Calculated properties

compound & space group & system & method & remark & result \\
\hline
hydroxylated α-cristobalite SiO$_2$(101) (single silanols, 4.9 OH/nm²) & - & band of the Si-O stretch of O bonded to Hf and Si (mixed with the Hf-O stretch of O bonded to Hf and Si; one mode per cell) at the reacting site before the step O-HfCl3* + iPrOH → O-HfCl2(OiPr)* + HCl (earlier: HfCl4 binds at O-H and loses Cl as HCl), 1.6 nm² surface cell & r2SCAN+rVV10 & not checked against measurements & I$_{IR}$ per cell (E ⊥ surface) 360 km/mol \\
amorphous Ga-Zn-O with Ga:Zn = 5:1 & - & H atom (of a hydroxyl; nearest O at 0.977 and 1.81 Å; its O has Ga at 1.91 Å (which has 5 O), Zn at 1.91 Å (4 O)) at interstitial H (charge -1; as a hydroxyl; nearest metals Ga at 2.3 Å, Zn at 2.4 Å, Ga at 2.6 Å, Ga at 3.1 Å and Zn at 3.2 Å) & HSE06 on r2SCAN geometries & such values missed their lab check, which had only other elements; a learned potential made the glass; metals trap two of the electrons & nuclear quadrupole coupling constant C_Q of ²H 0.254 MHz; η$_Q$ 0.13 \\
clean Ru(0001) & - & band of the skeletal bend at C bonded to two C, O and Ru (the 4th highest in wavenumber of 4 such; one mode per cell) at the reacting site after the step Cu(acac)2 → Cu(acac)* + acac*, 1.0 nm² surface cell & r2SCAN+rVV10 & not checked against measurements; the product may have lower forms & I$_{IR}$ per cell (E ⊥ surface) 0.2 km/mol \\
amorphous 3:2:1 indium-gallium-zinc oxide & - & H atom (of a hydroxyl; nearest O at 0.972 and 2.03 Å; its O has In at 2.23 Å (which has 6 O), In at 2.27 Å (6 O), In at 2.27 Å (6 O)) at interstitial H (charge -1; as a hydroxyl; nearest metals In at 2.6 Å, In at 2.6 Å, Ga at 2.7 Å, In at 2.7 Å and Ga at 3.0 Å) & r2SCAN & such values missed their lab check, which had only other elements; a learned potential made the glass; it may ionize in a larger cell; metals trap two of the electrons, and in HSE06 such forms are almost never as stable as charge +1 & nuclear quadrupole coupling constant C_Q of ²H 0.276 MHz; η$_Q$ 0.04 \\
1T-HfS$_2$ & - & $\mathrm{Li_{Hf}}$ center & HSE06 & this charge state isn't settled & closest lithium–sulfur distance, charge state -3 2.60 angstrom; displacement of Li from the lattice site in charge state -3 0.02 angstrom \\
initially bare Mo(211), after adsorbing 4.1 S per nm² & - & 0.97 nm² cell & r2SCAN+rVV10 & from a provisional projection; r2SCAN+rVV10's magnetism here may be an artefact & ICOHP(S-Mo), mean for added S bonded to 4 Mo -2.58 eV; ⟨ICOBI⟩(S–Mo), added S, CN_Mo = 4 0.41 \\
W & Im$\bar{3}$m & ordered alloy with aluminum at a site fraction x = 1/16 on the tungsten sublattice, neutral W$_{15}$Al supercell, space group Pm-3m, uniaxial tension along [100], transverse stresses relaxed & r2SCAN & - & length of the most stretched W–W bond at 12.5% tensile strain 3.602 angstrom; length of the most stretched W–W bond at 15% tensile strain 3.676 angstrom; length of the most stretched W–W bond at 17.5% tensile strain 3.734 angstrom \\
W2C & P-31m & Cl trapped at a vacancy of W & PBEsol on rescaled r2SCAN geometries & not checked against measurements & log10 of the vacancy concentration per host atom required to trap 50% of the Cl at 100 °C -54.8; log10 of the vacancy concentration per host atom required to trap 50% of the Cl at 400 °C -30.6; log10 of the vacancy concentration per host atom required to trap 50% of the Cl at 800 °C -19.5 \\
cleavage by F⁻ ion in water of the Si-O bond linking Si(C$_2$H$_5$)(CH$_3$)$_2$ and OSiH$_3$ in a cluster model of a silylated oxide or low-k film & - & plus 3 explicit H2O, etchant conc. 1 M, proceeding associatively & ωB97M-V/C-PCM//B3LYP-D4 & this method missed its lab check & G(reactant complex) − G(separated reactants) at 25 °C 45.4 kJ/mol; ΔG of TS1 for Si-F bond formation at 25 °C with respect to the separate reactants 88.3 kJ/mol; Gibbs free energy change for forming the intermediate adduct from the separated reactants at 25 °C 75.0 kJ/mol; G$_{rel}$(TS2) at 25 °C (Si–O bond rupture, isolated reactants = 0) 81.4 kJ/mol; free energy of the product complex with respect to the isolated reactants at 25 °C 59.9 kJ/mol \\
short-circuited RhAl/PbZr$_{0.5}$Ti$_{0.5}$O$_3$/RhAl (001) heterostructure with Rh-terminated RhAl and with PbZr$_{0.5}$Ti$_{0.5}$O$_3$ in the tetragonal P4mm phase & - & 16 cation planes thick, ending in (Zr,Ti)O2 below and PbO above, ordered alloy, CsCl-type RhAl strained to fit the film, abrupt single-domain model, polarized away from the top interface & HSE06 band edges on the r2SCAN+rVV10 line-up & this method missed its lab check; the electrode is strained by up to 5.2%; a band edge is near the Fermi level in r2SCAN+rVV10, so carriers may spill into the film & conduction-band offset from the electrode Fermi level (P away from the interface) 1.84 eV; electron barrier height for polarization directed toward the interface 0.26 eV; Schottky barrier for holes Φ$_{Bp}$ (P away from the contact) 1.72 eV; p-type Schottky barrier with polarisation pointing towards the interface 3.30 eV \\
Ti(C6H6)2 adsorbed on Si-terminated C54-TiSi2(111) precovered with 5.5 I per nm² & - & 1.82 nm² cell & RPBE//rev-vdW-DF2 & the same calculation in rev-vdW-DF2 missed its lab check on clean surfaces & ΔE$_{ads}$ (negative for stable adsorption) 0.21 eV \\
bare monoclinic HfO2(-111) & - & band of the symmetric Si-Cl stretch of Cl bonded to Si (mixed with the Si-Cl stretch of Cl bonded to Hf and Si; one mode per cell) at the reacting site after the step SiCl4 → SiCl3* + Cl*, 1.3 nm² cell & PBEsol & such values missed their lab check in r2SCAN+rVV10; the product may have lower forms & harmonic vibrational wavenumber ν̃ 547 cm-1 \\
reaction SiBr$_2$Cl$_2$* → SiBr$_2$Cl* + Cl* on Si-terminated ZrSi$_2$(021) (axes c < a < b) & - & - & r2SCAN+rVV10//rev-vdW-DF2 & not checked against measurements & ΔE$_{rxn}$ (species adsorbed separately) -1.82 eV \\
MoSi$_2$ & I4/mmm & free-standing (101) slab, 1.19 nm thick,, 12 atomic layers, Si termination top and bottom, bulk-truncated d$_{12}$(Si–Mo) = 0.99 Å, ordered O adatoms (7.4 nm⁻²) on the top face only, 300 K, I ∥ [1$\bar{1}$$\bar{1}$] & PBEsol on rescaled r2SCAN geometries & not checked against measurements & width-normalized ballistic conductance at ΔE$_F$ = -0.2 eV 7.13 G₀/nm; width-normalized ballistic conductance at ΔE$_F$ = -0.1 eV 6.37 G₀/nm; width-normalized ballistic conductance at ΔE$_F$ = +0.1 eV 4.30 G₀/nm; width-normalized ballistic conductance at ΔE$_F$ = +0.2 eV 3.78 G₀/nm \\
ordered Ga$_{0.125}$Al$_{0.875}$N & Cm & $\mathrm{Li_{i}}$ center, ordered compound, μ$_i$ set to the pure elements & rev-vdW-DF2 with HSE06 band edges & a lower state may be missing; not checked against measurements & formation energy with the Fermi level at midgap 1.18 eV; ground-state defect charge for E$_F$ − E$_V$ = E$_g$/2 1 e \\
distorted cubic TaN(100) without adsorbates & - & O atom (bonded to C; one of 2 alike) of intact adsorbed W(CO)6, adsorbed at a surface density of 0.65 × 10¹⁴ per cm² & RPBE ΔSCF on r2SCAN+rVV10 geometries & its lab check passed, but had no case like this; the thin slab distorts; the surface is metastable, as it has a lower form; a lower magnetic state wasn't used; the slab is probably too thin, so it may be 0.4 eV off; a charge-transfer final state, so the main line may lie higher & O 1s core-level binding energy (CLBE, Fermi-level reference, aligned to one measured peak) 532.79 eV \\